Calculated properties

Within r2SCAN, BiCuLiO₃ (space group P1̄) is found to have a hole band mass in a direction inclined at 3° to [100] of 0.38 m_0 and a hole effective mass along a direction 2° from [011̄] of 8.6 m_0.